With HSE06 on r2SCAN geometries, we obtain for a Ga atom (bonded to 4 O; 3.20 Å from the defect) at an O vacancy holding one H (charge +1; as H on metal; the missing O was bonded to 2 In, 1 Ga and 1 Zn; nearest metals Ga at 1.6 Å, Zn at 2.1 Å, In at 2.4 Å, In at 2.5 Å and Ga at 3.2 Å) in amorphous InGaZnO_x (In/Ga/Zn molar ratio 4/1/1) (remark: such values missed their lab check; a learned potential made the glass) a ⁷¹Ga quadrupole coupling C_Q (eQV_zz/h) of 18.1 MHz.
Calculations on a Ga atom (bonded to 4 O; 3.62 Å from the defect) at an O vacancy holding one H (charge +1; as H on metal; the missing O was bonded to 3 Ga; nearest metals Ga at 1.7 Å, Ga at 2.1 Å, Ga at 3.0 Å, Ga at 3.0 Å and Zn at 3.1 Å) in amorphous gallium zinc oxide with an atomic Ga:Zn ratio of 2:1 with DFT (r2SCAN) (remark: such values missed their lab check; a learned potential made the glass) yield a ⁷¹Ga quadrupole coupling C_Q (eQV_zz/h) of -10.1 MHz and an asymmetry parameter of the nuclear quadrupole interaction of 0.69.
Calculations on a Ga atom (bonded to 4 O at 1.81 to 1.90 Å) in amorphous In-Ga-Zn oxide (In:Ga:Zn = 2:1:3) (defect-free, quenched sample 5) with HSE06 on r2SCAN geometries (remark: such values missed their lab check; a learned potential made the glass) yield a ⁷¹Ga quadrupole coupling C_Q (eQV_zz/h) of 19.9 MHz.
Calculations on a Ga atom (bonded to 4 O; to 5 O without the defect; 2.38 Å from the defect) at an O vacancy holding one H (charge +1; as H on metal; the missing O was bonded to 3 In and 1 Ga; nearest metals In at 2.1 Å, In at 2.3 Å, In at 2.3 Å, Ga at 2.4 Å and Ga at 3.7 Å) in amorphous InGaZnO_x (In/Ga/Zn molar ratio 3/2/1) with HSE06 on r2SCAN geometries (remark: such values missed their lab check; a learned potential made the glass) yield a ⁷¹Ga quadrupole coupling C_Q (eQV_zz/h) of 21.0 MHz.
Calculations on a Ga atom (bonded to 4 O; 3.49 Å from the defect) at an O vacancy (charge 0; the missing O was bonded to 3 Ga; nearest metals Ga at 2.2 Å, Ga at 2.3 Å, Ga at 2.3 Å, Zn at 2.8 Å and Ga at 3.1 Å) in amorphous InGaZnO_x (In/Ga/Zn molar ratio 1/4/1) with LAK on r2SCAN geometries (remark: such values missed their lab check; a learned potential made the glass; includes a lasting rearrangement of the glass) yield a ⁷¹Ga quadrupole coupling C_Q (eQV_zz/h) of -20.0 MHz.
With DFT (r2SCAN), we obtain for a Ga atom (bonded to 5 O at 1.79 to 2.27 Å) in amorphous InGaZnO_x (In/Ga/Zn molar ratio 1/3/6) (pristine, quenched model 5) (remark: such values missed their lab check; a learned potential made the glass; the sign means little, as η is near 1) a ⁷¹Ga quadrupole coupling C_Q (eQV_zz/h) of 27.8 MHz and an asymmetry parameter of the nuclear quadrupole interaction of 0.92.
With DFT (r2SCAN), we obtain for a Ga atom (bonded to 4 O at 1.83 to 1.85 Å) in amorphous indium gallium oxide with an atomic In:Ga ratio of 1:2 (pristine, quenched model 6) (remark: such values missed their lab check; a learned potential made the glass) a ⁷¹Ga quadrupole coupling C_Q (eQV_zz/h) of 17.0 MHz and an asymmetry parameter of the nuclear quadrupole interaction of 0.55.
Calculations on a Ga atom (neighbours O at 1.83, 1.88 and 1.88 Å; H at 1.63 Å; nearest metal Ga at 3.14 Å; 1.63 Å from the defect) at an O vacancy holding two H (charge 0; as two H on metals; the missing O was bonded to 2 In and 1 Ga; nearest metals In at 1.8 Å, Ga at 2.0 Å, In at 2.9 Å, Zn at 3.1 Å and In at 3.3 Å) in amorphous InGaZnO_x (In/Ga/Zn molar ratio 3/1/1) with LAK on r2SCAN geometries (remark: such values missed their lab check; a learned potential made the glass; includes a lasting rearrangement of the glass) yield a ⁷¹Ga quadrupole coupling C_Q (eQV_zz/h) of 8.3 MHz and an asymmetry parameter of the nuclear quadrupole interaction of 0.83.
Calculations on a Ga atom (bonded to 4 O at 1.81 to 1.90 Å) in amorphous InGaZnO_x (In/Ga/Zn molar ratio 2/3/1) (pristine, quenched model 7) with HSE06 on r2SCAN geometries (remark: such values missed their lab check; a learned potential made the glass) yield a ⁷¹Ga quadrupole coupling C_Q (eQV_zz/h) of -21.6 MHz.
With DFT (r2SCAN), we obtain for a Ga atom (bonded to 4 O; to 5 O without the defect; 2.28 Å from the defect) at an O vacancy (charge 0; the missing O was bonded to 3 Ga; nearest metals Ga at 1.4 Å, Ga at 1.5 Å, Ga at 2.3 Å, Ga at 3.3 Å and Ga at 3.3 Å) in amorphous Ga2O3 (remark: such values missed their lab check; a learned potential made the glass) a ⁷¹Ga quadrupole coupling C_Q (eQV_zz/h) of -28.8 MHz and an asymmetry parameter of the nuclear quadrupole interaction of 0.45.
Calculations on a Ga atom (bonded to 4 O; 3.29 Å from the defect) at an O vacancy holding one H (charge -1; as H on metal; the missing O was bonded to 3 In and 1 Ga; nearest metals In at 1.9 Å, In at 2.0 Å, Ga at 2.1 Å, In at 2.7 Å and Ga at 3.7 Å) in amorphous In-Ga oxide (In:Ga = 3:1) with HSE06 on r2SCAN geometries (remark: such values missed their lab check; a learned potential made the glass; it may ionize in a larger cell; metals trap two of the electrons, and in HSE06 such forms are almost never as stable as charge +1) yield a ⁷¹Ga quadrupole coupling C_Q (eQV_zz/h) of 22.4 MHz.
With DFT (r2SCAN), we obtain for a Ga atom (bonded to 4 O at 1.82 to 1.90 Å) (the higher in coupling of 2 such) in amorphous indium gallium oxide with an atomic In:Ga ratio of 1:5 (pristine, quenched model 7) (remark: such values missed their lab check; a learned potential made the glass) a ⁷¹Ga quadrupole coupling C_Q (eQV_zz/h) of 22.9 MHz and an asymmetry parameter of the nuclear quadrupole interaction of 0.21.